Simulation summary

| Compound | Space group | System | Method | Calculated E_gap [eV] |
|---|---|---|---|---|
| RhPt3 | Pm-3m | +2.4% biaxial strain in the (001) plane | HSE06 | 0.0 |
| rhombohedral CuPtCo3 | #160 | at a pressure of 2.5 GPa | PBEsol+DMFT | 0.0 |
| rhombohedral WSn3Se8 | #166 | - | HSE06 | 0.0 |
| rhombohedral GaCrF6 | #148 | in the unit cell of CrAlF6 | QSGW | 10.0 |
| Sn5S3Se6Te | P3m1 | - | HSE06 | 0.0 |
| Pb2SiO4 | Pnma | - | DD-RSH-CAM | 5.1 |
| triclinic Au2N4TeSe | #1 | - | r2SCAN+D3(BJ) | 1.2 |
| orthorhombic NiPtFe3Hf | #25 | at a pressure of 2.5 GPa | HSE06 | 0.0 |
| Pb3Te2Br2 | C2/m | +1.5% biaxial strain in the (001) plane | r2SCAN0 | 2.4 |
| tetragonal Ni4BSi | #123 | - | HSE06 | 0.0 |
| monoclinic TiW2S5Te | #8 | biaxially strained by +0.5% in the (001) plane | rev-vdW-DF2 | 0.2 |
| SbIn3S4Te2 | Cm | -1.6% uniaxial strain along [001] | HSE06 | 2.3 |
| post-aragonite CaCO3 | #59 | at a pressure of 4 GPa | r2SCAN | 5.0 |
| triclinic C17H22O5S | #1 | at a pressure of 3 GPa | RS-DDH | 5.8 |
| orthorhombic GaAg2BSe4 | #40 | - | LDA | 0.0 |
| trigonal MoY2Sr3O9 | #164 | in the unit cell of Ba3Y2MoO9 | B1WC | 3.2 |